DFT results

Calculations on Ti incorporated on the In sublattice (TiIn) in Bi2Te3-type In2Te3 (R-3m) (1 in every 14 substituted) with LDA (remark: doubtful: it includes the strain energy of another functional's geometry) yield an energy of substitution of -0.81 eV.
With r2SCAN, we obtain for Ge incorporated on the Al sublattice (GeAl) in Al1 In2 (C2/c) (1 in every 8 substituted) (remark: doubtful) an energy of substitution of 0.31 eV.
With r2SCAN+rVV10, we obtain for Fe incorporated on the vanadium sublattice (Fe_V) in C1 Ga1 V2 (P63/mmc) (1 in every 16 substituted) an energy of substitution of 1.68 eV.
Calculations on Sb incorporated on the Te sublattice (SbTe) (site 2 of 2) in Nb1 Se3 Te1 W1 (P3m1) (1 in every 6 substituted) with OFR2 (remark: doubtful: it includes the strain energy of another functional's geometry) yield an energy of substitution of 1.26 eV.
Calculations on Pb incorporated on the Ir sublattice (PbIr) in Ir1 Si1 Ta1 (Pnma) (1 in every 8 substituted) with MACE-MPA-0 (machine-learned potential) yield an energy of substitution of 5.39 eV.
Calculations on Rh incorporated on the Al sublattice (RhAl) in gahnite (ZnAl2O4) (1 in every 8 substituted) with SevenNet-0 (machine-learned potential) yield an energy of substitution of 6.12 eV.
With SOGGA, we obtain for Au substituting for Zn in ilmenite-type ZnGeO3 (R-3) (1 in 8) (remark: doubtful: it includes the strain energy of another functional's geometry) an energy of substitution of 5.11 eV.
With r2SCAN+rVV10, we obtain for W incorporated on the Sb sublattice (WSb) in Li3 S4 Sb1 (I-42m) (1 in every 8 substituted) an energy of substitution of -0.26 eV.
With PBEsol, we obtain for W incorporated on the Ag sublattice (WAg) (5-fold site) in Ag6 Ge1 O8 S1 (I41/amd) (1 in every 12 substituted) an energy of substitution of 0.20 eV.
Calculations on Ba incorporated on the K sublattice (BaK) in As2 K2 O1 Sc2 (I4/mmm) (1 in every 10 substituted) with r2SCAN yield an energy of substitution of -1.20 eV.
With SevenNet-l3i5 (machine-learned potential), we obtain for Se substituting for O in LiNbO2 (P63/mmc) (1 in 16) an energy of substitution of 4.75 eV.
Calculations on Mn substituting for Pd (10-fold site) in a sheet of Pd5SnSe2 (1 in 20) with BEEF-vdW (remark: doubtful: it includes the strain energy of another functional's geometry) yield an energy of substitution of -0.10 eV.
Calculations on F substituting for O in BaB2PbO6 (R-3) (1 in 24) with r2SCAN+rVV10 (remark: doubtful: it includes the strain energy of another functional's geometry) yield an energy of substitution of -0.60 eV.
Calculations on Sn substituting for Bi (6-fold site) in pilsenite (Bi4Te3) (R-3m) (1 in 16) with HSE06 yield an energy of substitution of -0.05 eV.
With MACE-MPA-0 (machine-learned potential), we obtain for C substituting for N in Hf2InN (R-3m) (1 in 7) an energy of substitution of 1.24 eV.
Calculations on Ru incorporated on the Al sublattice (RuAl) in Nb2AlC MAX phase (1 in every 8 substituted) with r2SCAN+rVV10 (remark: doubtful) yield an energy of substitution of 1.62 eV.